## TaMo in Cmmm, (010) face, 11.6 Å film
GGA-PBEsol results
DOS within ~0.2 eV of E_F: 0.830 states/eV per atom

## delafossite LaCuO₂, (112̄0) face, 3.9 Å film
GGA-PBE results
calculated E_gap: 2.32 eV